Crystal; Symmetry; Case; Functional; Remark; Work function Φ [eV]
Ga2LaPdSi; No. 44; (1 0 0) surface plane, 12.5 Å thick film; optB88-vdW; -; 4.05
MoW4; No. 87; (1 0 0) surface plane, 7.0 Å thick film; GGA-PBEsol; -; 4.36
Al8Ir2V; No. 71; (0 0 1) surface plane, 5.5 Å thick film; GGA-PBEsol; -; 4.56
Zr2TaMoC4; R3m; (11-20) surface, 6.4 Å film; r2SCAN+SOC; -; 3.55
CeSn; No. 194; (10-10) surface plane, 15.1 Å thick film; r2SCAN meta-GGA; -; 4.30
Mo2Ru3W; No. 187; (11-20) surface plane, 4.1 Å thick film; r2SCAN meta-GGA; -; 4.04
CaY2Cu; P4/mmm; (110) surface, 4.9 Å film; r2SCAN meta-GGA; -; 2.94
CoRh5; No. 164; (10-10) surface plane, 4.6 Å thick film; GGA-PBEsol; -; 5.02
Ba2PdPt; -; (100)-oriented slab, thickness ≈ 11 Å, indices referred to the ordered cell, Ni substituted for the outermost Pd; r2SCAN meta-GGA; -; 2.42
Nb3Pd2; I4/mmm; (101) surface, 11.0 Å film; HISS; -; 4.24
AlLa3Zn2; No. 123; (1 1 0) surface plane, 13.0 Å thick film; HISS+SOC; -; 3.10
CoHfSi; No. 62; (0 1 0) surface plane, 7.6 Å thick film; r2SCAN+rVV10; -; 4.49
CoCu8; No. 139; (0 0 1) surface plane, 3.6 Å thick film; HSE06 hybrid DFT; doubtful: the k-mesh, or the interpolation on it, may be too coarse; 4.46
AlY2Zn2; -; (100)-oriented slab, roughly 10 angstroms thick, using the ordered phase's crystallographic axes; r2SCAN meta-GGA; -; 3.01
AgAu2SrZn2; No. 164; (11-20) surface plane, 8.9 Å thick film; optPBE-vdW; -; 3.94
O4WZr; No. 141; (1 1 0) surface plane, 7.0 Å thick film; r2SCAN+rVV10; -; 3.24
CaMgLa2; P4/mmm; (110) surface, 5.7 Å film; r2SCAN meta-GGA; -; 3.07
Cu4P2Y; No. 136; (0 0 1) surface plane, 3.7 Å thick film; optB86b-vdW; -; 3.79
LaNi2SnP; -; (100) film, about 11 Å thick (on the ordered crystal's own axes), with Y for the outermost La; WC; -; 3.92
GePtSi2Zr2; -; (100)-oriented slab, thickness ≈ 8 Å, indices referred to the ordered cell, Ta substituted for the outermost Ge; HSE06 hybrid DFT; -; 4.13
Ag2Au3CuIn2; No. 8; (0 1 0) surface plane, 6.0 Å thick film; GGA-PBEsol; -; 4.48
Nb5Ta2; -; (0001)-oriented slab, roughly 13 Å in thickness, a {111} face of the cubic parent, outermost tantalum substituted with titanium; HISS; -; 3.50
Co3Cu4; No. 107; (1 0 0) surface plane, 3.7 Å thick film; GGA-PBEsol; -; 4.43
GeIrLaN; No. 129; (1 0 0) surface plane, 8.1 Å thick film; HSE06 hybrid DFT; -; 3.28
OsSbTe; No. 14; (1 1 0) surface plane, 8.9 Å thick film; mTASK; -; 4.34
InNi2Y; No. 194; (10-10) surface plane, 3.8 Å thick film; GGA-PBEsol; -; 3.25
SrLa4Ag5; P4/mmm; (110) surface, 5.3 Å film; HISS; doubtful: the cells may differ in a second way, such as a distortion that only some of them made, so their differences needn't come from the stated change; 2.75
Rh2YZn4; No. 136; (1 0 0) surface plane, 11.0 Å thick film; r2SCAN+SOC; -; 4.10
C3Ti2Zr; No. 139; (1 0 0) surface plane, 9.4 Å thick film; r2SCAN meta-GGA; -; 3.47
Ta4VMo; -; (110) film, about 9 Å thick, with Cr for the outermost V; TM; -; 4.71
Au3In2Sb; No. 63; (0 1 0) surface plane, 11.1 Å thick film; r2SCAN+SOC; -; 4.31
Ti2CO; I41/amd; (110) surface, 6.0 Å film; vdW-DF2; -; 3.29